Simulation summary

Compound; Symmetry; System; Functional; Remark; ΔE_sub [eV]
LaCuO3; No. 167; Sb_Cu center, 1 out of 8; mBEEF; doubtful: it includes the strain energy of another functional's geometry; -3.7